Calculated properties

[RPBE on rescaled r2SCAN geometries] vanadium disilicide (P6₂22), substrate-free layer, 1.07 nm thick, parallel to the (101̄1) plane, 23 atomic layers, symmetric Si termination, as-cut d12 = 0.60 Å to the subsurface Si layer, T = 300 K, I ∥ [12̄10] (remark: not checked against measurements; functionals differ widely on its moments): ballistic conductance per width (Fermi level shifted by -0.2 eV) = 4.41 G₀/nm, ballistic conductance per width (Fermi level shifted by -0.1 eV) = 3.93 G₀/nm, ballistic conductance per width (Fermi level shifted by +0.1 eV) = 1.96 G₀/nm, ballistic conductance per width (Fermi level shifted by +0.2 eV) = 2.66 G₀/nm
[PBEsol on rescaled r2SCAN geometries] zirconium disilicide (Cmcm), substrate-free layer, 0.99 nm thick, parallel to the (010) plane, 6 atomic planes, Si termination top and bottom, bulk-truncated d12(Si–Zr) = 2.14 Å, 300 K, I ∥ [100] (remark: not checked against measurements): ballistic conductance per width = 11.5 G₀/nm, ballistic conductance per cross-sectional area = 0.906 ×10¹⁵ S/m², ratio to the bulk's ballistic conductance per area = 2.66, ratio to the bulk's conductivity (at the same constant relaxation time) = 1.62
[PBEsol on rescaled r2SCAN geometries] tantalum disilicide (P6₂22), substrate-free layer, 1.09 nm thick, parallel to the (0001) plane, 5 atomic layers thick, [112̄0] transport direction, T = 300 K (remark: not checked against measurements): ballistic conductance per width = 9.37 G₀/nm, ballistic conductance per cross-sectional area = 0.666 ×10¹⁵ S/m², ratio to the bulk's ballistic conductance per area = 1.78, ratio to the bulk's conductivity (at the same constant relaxation time) = 1.50
[RPBE on rescaled r2SCAN geometries] copper dialuminide (I4/mcm), substrate-free layer, 1.1 nm thick, parallel to the (100) plane, ordered nitrogen adsorption at 3.5 atoms/nm² on the upper face of a slab of 11 atomic planes, each side ending in Al initially 1.09 Å from the Al plane beneath, conduction along [010] at 300 K (remark: not checked against measurements; partly reconstructed from the ideal cut): ballistic conductance per width = 8.72 G₀/nm, ballistic conductance per cross-sectional area = 0.603 ×10¹⁵ S/m², ratio to the bulk's ballistic conductance per area = 0.639, ratio to the bulk's conductivity (at the same constant relaxation time) = 0.334, ratio to the clean film's ballistic conductance (along the same crystal direction) = 0.684
[r²SCAN] ruthenium monosilicide (Pm3̄m), substrate-free layer, 3.06 nm thick, parallel to the (100) plane, 21 atomic layers thick, Si-terminated top and bottom, current in the [011] direction at 300 K (remark: not checked against measurements): ballistic conductance per width = 18.8 G₀/nm, ballistic conductance per cross-sectional area = 0.475 ×10¹⁵ S/m², ratio to the bulk's ballistic conductance per area = 1.10, ratio to the bulk's conductivity (at the same constant relaxation time) = 0.695
[RPBE on rescaled r2SCAN geometries] Al₃Hf (I4/mmm), substrate-free layer, 3.05 nm thick, parallel to the (112) plane, D022 structure, 13 atomic planes, 300 K, transport direction [11̄0] (remark: not checked against measurements): ballistic conductance per width = 11.7 G₀/nm, ballistic conductance per cross-sectional area = 0.294 ×10¹⁵ S/m², ratio to the bulk's ballistic conductance per area = 0.647, ratio to the bulk's conductivity (at the same constant relaxation time) = 0.389
[r²SCAN] tantalum phosphide (I4₁md), substrate-free layer, 1.14 nm thick, parallel to the (001) plane, thickness: 8 atomic layers, termination: asymmetric (Ta on top), top-side adsorbate: ordered N at 9 atoms/nm², temperature: 300 K, transport axis: in-plane <100> with the higher conductance (remark: not checked against measurements): ballistic conductance per width (Fermi level shifted by -0.2 eV) = 8.08 G₀/nm, ballistic conductance per width (Fermi level shifted by -0.1 eV) = 7.30 G₀/nm, ballistic conductance per width (Fermi level shifted by +0.1 eV) = 4.48 G₀/nm, ballistic conductance per width (Fermi level shifted by +0.2 eV) = 3.70 G₀/nm
[r²SCAN] TiSi2 (Cmcm), free-standing 1.58 nm thick (010) film, 11 atomic layers, both faces Si-terminated and cut 1.99 Å above the next Ti layer, 300 K, current along [001] (remark: not checked against measurements): ballistic conductance per width = 10.7 G₀/nm, ballistic conductance per cross-sectional area = 0.528 ×10¹⁵ S/m², ratio to the bulk's ballistic conductance per area = 1.41, ratio to the bulk's conductivity (at the same constant relaxation time) = 1.38
[r²SCAN] Cu₂Al₃ (P3̄m1), substrate-free layer, 1.84 nm thick, parallel to the (101̄0) plane, 16 atomic layers thick, Al-terminated top and bottom, current in the [0001] direction at 300 K (remark: not checked against measurements): ballistic conductance per width (Fermi level shifted by -0.2 eV) = 8.61 G₀/nm, ballistic conductance per width (Fermi level shifted by -0.1 eV) = 8.72 G₀/nm, ballistic conductance per width (Fermi level shifted by +0.1 eV) = 8.29 G₀/nm, ballistic conductance per width (Fermi level shifted by +0.2 eV) = 7.54 G₀/nm
[RPBE on rescaled r2SCAN geometries] molybdenum disilicide (I4/mmm), substrate-free layer, 1.19 nm thick, parallel to the (101) plane, 12 atomic planes, both sides ending in Si 0.99 Å above the adjacent Mo plane as cut, ordered F overlayer adsorbed on the upper side at 7.4 atoms nm⁻², current in the [11̄1̄] direction at 300 K (remark: not checked against measurements): ballistic conductance per width (Fermi level shifted by -0.2 eV) = 3.53 G₀/nm, ballistic conductance per width (Fermi level shifted by -0.1 eV) = 3.52 G₀/nm, ballistic conductance per width (Fermi level shifted by +0.1 eV) = 3.36 G₀/nm, ballistic conductance per width (Fermi level shifted by +0.2 eV) = 2.78 G₀/nm
[RPBE on rescaled r2SCAN geometries] ditantalum nitride (P3̄m1), substrate-free layer, 2.45 nm thick, parallel to the (0001) plane, 15 atomic planes, Ta termination top and bottom, bulk-truncated d12(Ta–N) = 1.26 Å, 300 K, I ∥ [112̄0] (remark: not checked against measurements): ballistic conductance per width (Fermi level shifted by -0.2 eV) = 19.9 G₀/nm, ballistic conductance per width (Fermi level shifted by -0.1 eV) = 17.8 G₀/nm, ballistic conductance per width (Fermi level shifted by +0.1 eV) = 17.0 G₀/nm, ballistic conductance per width (Fermi level shifted by +0.2 eV) = 16.7 G₀/nm
[r²SCAN] Ag (Fm-3m), free-standing 0.71 nm thick (111) film, 3 atomic layers, with 6.9 N atoms/nm² adsorbed in an ordered layer on the top face, 300 K, current along [1-21] (remark: not checked against measurements; magnetic here, unlike the bulk, perhaps spuriously; the adsorbed layer is unstable against desorbing as molecules): ballistic conductance per width = 4.07 G₀/nm, ballistic conductance per cross-sectional area = 0.443 ×10¹⁵ S/m², ratio to the bulk's ballistic conductance per area = 0.510, ratio to the bulk's conductivity (at the same constant relaxation time) = 0.263, share of the ballistic conductance in the better-conducting spin channel = 61 %, ratio to the clean film's ballistic conductance (along the same crystal direction) = 0.487
[PBEsol on rescaled r2SCAN geometries] tungsten carbide (P6̄m2), substrate-free layer, 0.71 nm thick, parallel to the (0001) plane, 5 atomic layers thick, W-terminated top and bottom, top side covered with 6.8 ordered F adatoms per nm², current in the [11̄00] direction at 300 K (remark: not checked against measurements): ballistic conductance per width (Fermi level shifted by -0.2 eV) = 4.78 G₀/nm, ballistic conductance per width (Fermi level shifted by -0.1 eV) = 5.19 G₀/nm, ballistic conductance per width (Fermi level shifted by +0.1 eV) = 5.80 G₀/nm, ballistic conductance per width (Fermi level shifted by +0.2 eV) = 5.04 G₀/nm
[RPBE on rescaled r2SCAN geometries] copper (Fm3̄m), substrate-free layer, 3.1 nm thick, parallel to the (111) plane, 15 layers of atoms, upper face decorated with ordered oxygen adatoms (9 nm⁻²), J ∥ [101̄], T = 300 K (remark: not checked against measurements; functionals differ widely on its moments): ballistic conductance per width = 34.2 G₀/nm, ballistic conductance per cross-sectional area = 0.833 ×10¹⁵ S/m², ratio to the bulk's ballistic conductance per area = 0.745, ratio to the bulk's conductivity (at the same constant relaxation time) = 0.559, ratio to the clean film's ballistic conductance (along the same crystal direction) = 0.752
[PBEsol on rescaled r2SCAN geometries] dinickel silicide (Pnma), substrate-free layer, 1.05 nm thick, parallel to the (001) plane, 18 atomic planes, Ni termination top and bottom, bulk-truncated d12(Ni–Si) = 0.64 Å, 300 K, I ∥ [010] (remark: not checked against measurements): ballistic conductance per width (Fermi level shifted by -0.2 eV) = 6.34 G₀/nm, ballistic conductance per width (Fermi level shifted by -0.1 eV) = 7.90 G₀/nm, ballistic conductance per width (Fermi level shifted by +0.1 eV) = 8.25 G₀/nm, ballistic conductance per width (Fermi level shifted by +0.2 eV) = 9.97 G₀/nm
[PBEsol on rescaled r2SCAN geometries] Os₂Al₃ (I4/mmm), substrate-free layer, 0.66 nm thick, parallel to the (110) plane, 3 atomic layers thick, [11̄1̄] transport direction, T = 300 K (remark: not checked against measurements): ballistic conductance per width = 5.90 G₀/nm, ballistic conductance per cross-sectional area = 0.694 ×10¹⁵ S/m², ratio to the bulk's ballistic conductance per area = 2.24, ratio to the bulk's conductivity (at the same constant relaxation time) = 2.00
[r²SCAN] hafnium disilicide (Cmcm), substrate-free layer, 0.97 nm thick, parallel to the (010) plane, 6 atomic planes, Si termination top and bottom, bulk-truncated d12(Si–Hf) = 2.10 Å, 300 K, I ∥ [001] (remark: not checked against measurements): ballistic conductance per width (Fermi level shifted by -0.2 eV) = 10.6 G₀/nm, ballistic conductance per width (Fermi level shifted by -0.1 eV) = 11.1 G₀/nm, ballistic conductance per width (Fermi level shifted by +0.1 eV) = 9.52 G₀/nm, ballistic conductance per width (Fermi level shifted by +0.2 eV) = 8.40 G₀/nm
[r²SCAN] Nb (Im-3m), free-standing 0.7 nm thick (110) film, 3 atomic layers, with 6.4 F atoms/nm² adsorbed in an ordered layer on the top face, 300 K, current along [1-1-1] (remark: not checked against measurements): ballistic conductance per width (Fermi level shifted by -0.2 eV) = 9.56 G₀/nm, ballistic conductance per width (Fermi level shifted by -0.1 eV) = 9.36 G₀/nm, ballistic conductance per width (Fermi level shifted by +0.1 eV) = 9.39 G₀/nm, ballistic conductance per width (Fermi level shifted by +0.2 eV) = 9.74 G₀/nm
[r²SCAN] TaAs (I41md), free-standing 1.17 nm thick (001) film, 8 atomic layers, unlike faces with the top one Ta-terminated, with 8.4 O atoms/nm² adsorbed in an ordered layer on the top face, 300 K, current along the more conductive in-plane <100> axis (remark: not checked against measurements): ballistic conductance per width = 4.52 G₀/nm, ballistic conductance per cross-sectional area = 0.299 ×10¹⁵ S/m², ratio to the bulk's ballistic conductance per area = 7.31, ratio to the bulk's conductivity (at the same constant relaxation time) = 7.30
[PBEsol + non-self-consistent spin-orbit coupling on rescaled r2SCAN geometries] gold (Fm3̄m), substrate-free layer, 1.19 nm thick, parallel to the (111) plane, 5 layers of atoms, upper face decorated with ordered fluorine adatoms (6.8 nm⁻²), J ∥ [12̄1], T = 300 K (remark: not checked against measurements): ballistic conductance per width (Fermi level shifted by -0.2 eV) = 11.4 G₀/nm, ballistic conductance per width (Fermi level shifted by -0.1 eV) = 11.0 G₀/nm, ballistic conductance per width (Fermi level shifted by +0.1 eV) = 11.4 G₀/nm, ballistic conductance per width (Fermi level shifted by +0.2 eV) = 11.4 G₀/nm
[r²SCAN] niobium phosphide (I4₁md), substrate-free layer, 1.75 nm thick, parallel to the (112) plane, 16-atomic-layer slab, asymmetrically terminated, topmost layer Nb, 300 K, J ∥ [111̄] (remark: not checked against measurements; magnetic here, unlike the bulk, perhaps spuriously; functionals differ widely on its moments): ballistic conductance per width = 3.00 G₀/nm, ballistic conductance per cross-sectional area = 0.133 ×10¹⁵ S/m², ratio to the bulk's ballistic conductance per area = 3.75, ratio to the bulk's conductivity (at the same constant relaxation time) = 1.91, share of the ballistic conductance in the majority spin channel = 62 %
[RPBE on rescaled r2SCAN geometries] palladium monosilicide (Pnma), substrate-free layer, 1.21 nm thick, parallel to the (010) plane, 7 atomic layers thick, [100] transport direction, T = 300 K (remark: not checked against measurements): ballistic conductance per width (Fermi level shifted by -0.2 eV) = 6.57 G₀/nm, ballistic conductance per width (Fermi level shifted by -0.1 eV) = 7.83 G₀/nm, ballistic conductance per width (Fermi level shifted by +0.1 eV) = 7.82 G₀/nm, ballistic conductance per width (Fermi level shifted by +0.2 eV) = 7.76 G₀/nm
[PBEsol + non-self-consistent spin-orbit coupling on rescaled r2SCAN geometries] palladium silicide (P6̄2m), substrate-free layer, 0.55 nm thick, parallel to the (0001) plane, [112̄0] transport at 300 K, slab of 3 atomic layers, each face cut at a mixed Pd–Si layer 1.75 Å above the next such layer (remark: not checked against measurements): ballistic conductance per width = 5.42 G₀/nm, ballistic conductance per cross-sectional area = 0.775 ×10¹⁵ S/m², ratio to the bulk's ballistic conductance per area = 2.22, ratio to the bulk's conductivity (at the same constant relaxation time) = 1.34
[RPBE on rescaled r2SCAN geometries] osmium monosilicide (Pm3̄m), substrate-free layer, 0.42 nm thick, parallel to the (110) plane, 2 atomic layers thick, [11̄0] transport direction, T = 300 K (remark: not checked against measurements): ballistic conductance per width (Fermi level shifted by -0.2 eV) = 6.32 G₀/nm, ballistic conductance per width (Fermi level shifted by -0.1 eV) = 6.33 G₀/nm, ballistic conductance per width (Fermi level shifted by +0.1 eV) = 7.39 G₀/nm, ballistic conductance per width (Fermi level shifted by +0.2 eV) = 6.95 G₀/nm
[PBEsol on rescaled r2SCAN geometries] molybdenum phosphide (P6̄m2), substrate-free layer, 0.65 nm thick, parallel to the (112̄0) plane, 4 layers of atoms, upper face decorated with ordered chlorine adatoms (5.6 nm⁻²), J ∥ [0001], T = 300 K (remark: not checked against measurements; functionals differ widely on its moments; the adsorbed atoms are so close that they probably repel and overlap): ballistic conductance per width = 5.06 G₀/nm, ballistic conductance per cross-sectional area = 0.610 ×10¹⁵ S/m², ratio to the bulk's ballistic conductance per area = 0.804, ratio to the bulk's conductivity (at the same constant relaxation time) = 0.358, ratio to the clean film's ballistic conductance (along the same crystal direction) = 0.898
[r²SCAN] titanium aluminide (P4/mmm), substrate-free layer, 1.39 nm thick, parallel to the (111) plane, 6-atomic-layer film at 300 K, current flow parallel to [112̄], indexed in the four-atom cell setting (remark: not checked against measurements; a lower magnetic state may have been missed; magnetic here, unlike the bulk, perhaps spuriously): ballistic conductance per width (Fermi level shifted by -0.2 eV) = 8.39 G₀/nm, ballistic conductance per width (Fermi level shifted by -0.1 eV) = 8.17 G₀/nm, ballistic conductance per width (Fermi level shifted by +0.1 eV) = 8.67 G₀/nm, ballistic conductance per width (Fermi level shifted by +0.2 eV) = 8.37 G₀/nm
[PBEsol + non-self-consistent spin-orbit coupling on rescaled r2SCAN geometries] purple plague (Fm3̄m), substrate-free layer, 1.7 nm thick, parallel to the (100) plane, 11 atomic layers thick, Al-terminated top and bottom, current in the [011] direction at 300 K (remark: not checked against measurements): ballistic conductance per width (Fermi level shifted by -0.2 eV) = 14.2 G₀/nm, ballistic conductance per width (Fermi level shifted by -0.1 eV) = 14.6 G₀/nm, ballistic conductance per width (Fermi level shifted by +0.1 eV) = 13.2 G₀/nm, ballistic conductance per width (Fermi level shifted by +0.2 eV) = 13.0 G₀/nm
[RPBE on rescaled r2SCAN geometries] tantalum carbide (Fm3̄m), substrate-free layer, 1.79 nm thick, parallel to the (100) plane, 8 atomic layers thick, [001] transport direction, T = 300 K (remark: not checked against measurements): ballistic conductance per width (Fermi level shifted by -0.2 eV) = 20.1 G₀/nm, ballistic conductance per width (Fermi level shifted by -0.1 eV) = 20.8 G₀/nm, ballistic conductance per width (Fermi level shifted by +0.1 eV) = 22.5 G₀/nm, ballistic conductance per width (Fermi level shifted by +0.2 eV) = 23.2 G₀/nm
[RPBE on rescaled r2SCAN geometries] Al₃Ir (P6₃/mmc), substrate-free layer, 0.43 nm thick, parallel to the (112̄0) plane, 2 atomic layers thick, [0001] transport direction, T = 300 K (remark: not checked against measurements): ballistic conductance per width = 2.86 G₀/nm, ballistic conductance per cross-sectional area = 0.513 ×10¹⁵ S/m², ratio to the bulk's ballistic conductance per area = 1.36, ratio to the bulk's conductivity (at the same constant relaxation time) = 1.37
[r²SCAN] Pt₂Al₃ (P3̄m1), substrate-free layer, 2.08 nm thick, parallel to the (0001) plane, 20 atomic planes, Al termination top and bottom, bulk-truncated d12(Al–Pt) = 0.97 Å, 300 K, I ∥ [112̄0] (remark: not checked against measurements): ballistic conductance per width (Fermi level shifted by -0.2 eV) = 13.7 G₀/nm, ballistic conductance per width (Fermi level shifted by -0.1 eV) = 13.2 G₀/nm, ballistic conductance per width (Fermi level shifted by +0.1 eV) = 12.0 G₀/nm, ballistic conductance per width (Fermi level shifted by +0.2 eV) = 11.2 G₀/nm
[PBEsol on rescaled r2SCAN geometries] ScAl (Pm3̄m), substrate-free layer, 2.39 nm thick, parallel to the (110) plane, 10 atomic layers thick, [001] transport direction, T = 300 K (remark: not checked against measurements): ballistic conductance per width = 11.6 G₀/nm, ballistic conductance per cross-sectional area = 0.380 ×10¹⁵ S/m², ratio to the bulk's ballistic conductance per area = 1.02, ratio to the bulk's conductivity (at the same constant relaxation time) = 0.911
[PBEsol + non-self-consistent spin-orbit coupling on rescaled r2SCAN geometries] tantalum nitride (Fm3̄m), substrate-free layer, 2.2 nm thick, parallel to the (100) plane, 10 atomic layers thick, [001] transport direction, T = 300 K (remark: not checked against measurements): ballistic conductance per width = 26.8 G₀/nm, ballistic conductance per cross-sectional area = 0.950 ×10¹⁵ S/m², ratio to the bulk's ballistic conductance per area = 0.673, ratio to the bulk's conductivity (at the same constant relaxation time) = 0.489